{"formula": "hexagonal SrZnOSe", "sg": "P6₃mc", "case": "temperature: 600, carriers: holes, doping: 19", "xc": "r2SCAN meta-GGA", "hole drift mobility along the second-best axis at T = 600 K from AMSET [cm² V⁻¹ s⁻¹]": 5, "1/τ_POP (holes, pure crystal, 600 K) [per ps]": 392.1, "hole mobility at p = 10¹⁹ cm⁻³ and 600 K (AMSET) [cm² V⁻¹ s⁻¹]": 4, "σ (p = 10¹⁹ cm⁻³, 600 K, AMSET) [S/cm]": 6, "p-type PF_max (AMSET, best axis, 600 K) [μW/(cm K²)]": 6.2, "maximum p-type thermoelectric figure of merit at 600 K (assumed κ_L)": 0.22}
{"formula": "BaMg2P2", "sg": "P-3m1", "xc": "PBEsol, with HSE06's band energies", "weighted electron mobility μ(m*_DOS/m_e)^(3/2) [cm² V⁻¹ s⁻¹]": 110, "hole mobility weighted by the density-of-states effective mass to the power 3/2 [cm² V⁻¹ s⁻¹]": 43, "μ_p in the basal plane of a uniaxial (tetragonal, trigonal or hexagonal) crystal [cm² V⁻¹ s⁻¹]": 48, "electron mobility along the c axis of a tetragonal, trigonal or hexagonal crystal [cm² V⁻¹ s⁻¹]": 35, "μ_amb [cm² V⁻¹ s⁻¹]": 56}
{"formula": "monoclinic RaTi₅O₁₁", "sg": "P2₁/c", "xc": "r2SCANh", "net spin moment [Bohr magnetons per atom]": 0.0}
{"formula": "rhombohedral ScIn₃S₆", "sg": "R3", "xc": "r2SCAN+rVV10", "net spin moment [Bohr magnetons per atom]": 0.0}